First-principles data

Compound; System; Method; Remark; Segregation energy from substitutional solution in bulk molybdenum (negative when the solute is bound) [eV]
Re at the Σ7 (321)[-111] symmetric tilt grain boundary in bcc Mo; substituting for Mo 1.8 Å from the boundary plane, one solute atom per 0.93 nm²; r²SCAN; this method missed its lab check; -0.26
Nb at the Mo(110)/TiN(111) coincidence interface with Ti-terminated TiN; substituting on the most open Mo site, one solute atom per 0.98 nm², matched at 14:13 surface cells, rotated by 0.8°, TiN strained by 0.2% and -2.7%; r²SCAN; "not checked against measurements; an idealized interface, with no sites tried inside the TiN"; 0.16